First-principles data

At the ωB97M-V//ωB97X-D3(BJ) level, the gas-phase dissociative electron attachment e⁻ + ScCl2(OSiMe3) → ScCl(OSiMe3)⁻ + Cl (remark: not checked against measurements) shows a thermochemical threshold energy at 0 K of 4.07 eV.

At the CCSD(T)//ωB97X-D3(BJ) level, the gas-phase dissociative electron attachment e⁻ + InCpCl2 → InCl2⁻ + Cp (remark: not checked against measurements) shows a thermochemical threshold energy at 0 K of -1.08 eV.

According to PBE0-D3(BJ)//ωB97X-D3(BJ), the gas-phase ion-pair formation e⁻ + Hf(NMe2)3(OSiH3) → Hf(NMe2)3⁺ + SiH3O⁻ + e⁻ (remark: not checked against measurements) has a thermochemical threshold energy at 0 K of 8.16 eV.

At the ωB97M-V//ωB97X-D3(BJ) level, the gas-phase dissociative ionization e⁻ + LaCl2(NiPr2) → LaCl2 + NiPr2⁺ (rearranged) + 2 e⁻ (remark: not checked against measurements) shows a thermochemical threshold energy at 0 K of 8.48 eV.

According to CCSD(T)//ωB97X-D3(BJ), the gas-phase ion-pair formation e⁻ + Mg(OH)(Me-amd) → Mg(OH)⁺ + Me-amd⁻ + e⁻ (Me-amd: N,N'-dimethylacetamidinato) (remark: not checked against measurements) has a thermochemical threshold energy at 0 K of 10.05 eV.

According to ωB97M-V//ωB97X-D3(BJ), the gas-phase dissociative ionization e⁻ + Y(OH)(OEt)2 → Y(OH)(OEt) + OEt⁺ (rearranged) + 2 e⁻ (remark: not checked against measurements) has a thermochemical threshold energy at 0 K of 11.02 eV.

According to B2GP-PLYP-D3(BJ)//ωB97X-D3(BJ), gas-phase C₆H₆⁺ formation via e⁻ + Cr(C₆H₆)(CO)₂ → Cr(CO)₂ + C₆H₆⁺ + 2e⁻ (remark: not checked against measurements; a ground state's spin is unsure; spin-contaminated) has a thermochemical threshold energy at 0 K of 11.42 eV.

At the PBE0-D3(BJ)//ωB97X-D3(BJ) level, the gas-phase ion-pair formation e⁻ + Y(NMe2)3 → Y(NMe2)2⁺ + NMe2⁻ + e⁻ (remark: not checked against measurements) shows a thermochemical threshold energy at 0 K of 8.12 eV.

At the B2GP-PLYP-D3(BJ)//ωB97X-D3(BJ) level, the gas-phase dissociative electron attachment e⁻ + La(NH2)(NEtMe)2 → La(NH2)(NEtMe) + NEtMe⁻ (remark: not checked against measurements) shows a thermochemical threshold energy at 0 K of 2.93 eV.

According to ωB97M-V//ωB97X-D3(BJ), the gas-phase ion-pair formation e⁻ + CoH(iPr-amd) → CoH⁻ + iPr-amd⁺ (rearranged) + e⁻ (iPr-amd: N,N'-diisopropylacetamidinato) (remark: not checked against measurements; a ground state's spin is unsure) has a thermochemical threshold energy at 0 K of 8.54 eV.

At the r2SCAN-D4//ωB97X-D3(BJ) level, the gas-phase dissociative ionization e⁻ + La(OEt)3 → La(OEt)2 + OEt⁺ (rearranged) + 2 e⁻ (remark: not checked against measurements) shows a thermochemical threshold energy at 0 K of 10.77 eV.

At the r2SCAN-D4//ωB97X-D3(BJ) level, the gas-phase dissociative ionization e⁻ + CrO2(OH)(OtBu) → CrO2(OtBu) + OH⁺ + 2 e⁻ (remark: not checked against measurements; the double hybrid and the other functionals disagree) shows a thermochemical threshold energy at 0 K of 16.79 eV.

At the r2SCAN-D4//ωB97X-D3(BJ) level, the process WCl₅(NiPr₂)(g) + e⁻ → WCl₅(g) + NiPr₂⁺(g, rearranged) + 2e⁻ (remark: not checked against measurements) shows a thermochemical threshold energy at 0 K of 6.66 eV.

According to B2GP-PLYP-D3(BJ)//ωB97X-D3(BJ), the gas-phase dissociative electron attachment e⁻ + YH(OiPr)2 → Y(OiPr)2 + H⁻ (remark: not checked against measurements) has a thermochemical threshold energy at 0 K of 2.28 eV.

According to B2GP-PLYP-D3(BJ)//ωB97X-D3(BJ), the gas-phase dissociative electron attachment e⁻ + Ti(NCO)(NMe2)3 → Ti(NCO)(NMe2)2⁻ + NMe2 (remark: not checked against measurements) has a thermochemical threshold energy at 0 K of 3.10 eV.

According to CCSD(T)//ωB97X-D3(BJ), the gas-phase dissociative ionization e⁻ + TiH(vinyl)3 → Ti(vinyl)3⁺ + H + 2 e⁻ (remark: not checked against measurements; some of this molecule's thresholds have a large triples correction) has a thermochemical threshold energy at 0 K of 8.69 eV.

At the PBE0-D3(BJ)//ωB97X-D3(BJ) level, the gas-phase dissociative ionization e⁻ + NbCl5(OMe2) → NbCl4(OMe2)⁺ + Cl + 2 e⁻ (remark: not checked against measurements) shows a thermochemical threshold energy at 0 K of 10.13 eV.